Calculated properties

Q: What does DFT-PBE give for hexagonal Rh₆PbGe (No. 187) (+1.2% (0001) biaxial strain)?
A: The lattice strain Δd/d_0 of the (0001) planes is -0.953 %.

Q: What does DFT-PBEsol give for rhombohedral ordered KCl₀.₇₅Br₀.₂₅ (No. 166) (+3% (0001) biaxial strain)?
A: The lattice strain Δd/d_0 of the (0001) planes is -3.269 %.

Q: What does DFT-PBE give for rhombohedral EuPbS₂ (No. 166) (-3% (0001) biaxial strain)?
A: The lattice strain Δd/d_0 of the (0001) planes is 2.853 %.

Task: estimate the PBE+D3(BJ) result for trigonal ordered In₀.₇₅Ga₀.₂₅Se (No. 156) (+2% (0001) biaxial strain).
Answer: lattice strain Δd/d_0 of the (0001) planes -1.325 %

Q: What does DFT-PBE give for trigonal CrMoN₂ (No. 164) (+1.5% (0001) biaxial strain) (remark: doubtful)?
A: The lattice strain Δd/d_0 of the (0001) planes is -0.800 %.

Task: estimate the rev-vdW-DF2 result for trigonal Sc₂Ge₂Te₅ (No. 164) (+0.8% (0001) biaxial strain).
Answer: lattice strain Δd/d_0 of the (0001) planes -0.580 %

Task: estimate the DFT-PBE result for trigonal NbW₃CrN₅ (No. 156) (-1.5% (0001) biaxial strain).
Answer: lattice strain Δd/d_0 of the (0001) planes 0.844 %

Task: estimate the DFT-PBE result for Pb4S2SeTe (R3m) (-2% biaxial strain in the (0001) plane).
Answer: lattice strain Δd/d_0 of the (0001) planes 2.029 %

Q: What does DFT-PBEsol give for trigonal MgCd₃Zn₂Te₆ (No. 156) (-1% (0001) biaxial strain)?
A: The lattice strain Δd/d_0 of the (0001) planes is 0.695 %.

Q: What does DFT-PBE give for rhombohedral In₅PAs₂Sb₂ (No. 160) (-3% (0001) biaxial strain)?
A: The lattice strain Δd/d_0 of the (0001) planes is 1.776 %.

Task: estimate the PBE+D3(BJ) result for trigonal InGa₃Se₃S (No. 156) (-0.8% (0001) biaxial strain).
Answer: lattice strain Δd/d_0 of the (0001) planes 0.537 %

Q: What does DFT-PBE give for rhombohedral GaLaO₃ (-1.2% (0001) biaxial strain)?
A: The lattice strain Δd/d_0 of the (0001) planes is 0.800 %.

Task: estimate the DFT-PBE result for rhombohedral Li₂RhPtGa₄ (No. 166) (-1% (0001) biaxial strain).
Answer: lattice strain Δd/d_0 of the (0001) planes 0.720 %

Task: estimate the PBE+D3(BJ) result for hexagonal MoSSe (No. 187) (+2% (0001) biaxial strain).
Answer: lattice strain Δd/d_0 of the (0001) planes -0.711 %

Task: estimate the DFT-PBE result for trigonal W₂MoO₉ (No. 164) (+1.2% (0001) biaxial strain).
Answer: lattice strain Δd/d_0 of the (0001) planes -1.378 %

Q: What does r2SCAN+D3(BJ) give for trigonal PtSeS (No. 156) (+1.5% (0001) biaxial strain)?
A: The lattice strain Δd/d_0 of the (0001) planes is -3.227 %.